DFT results

With PET-OMat-S (machine-learned potential), we obtain for the strontium chromium cobalt oxide Sr2CrCoO6 (space group P4/mmm) a volume of 11.6 Å³ per atom.